formula & system & method & remark & segregation energy from a substitutional site in bulk Cu (negative if bound) (most stable site) [eV] \\
\hline
Pd at the fcc Cu Σ13 (510)[001] symmetric tilt boundary & solute concentration at the boundary of 1 atom/0.98 nm² & RPBE & the same calculation in r2SCAN missed its lab check & -0.36 \\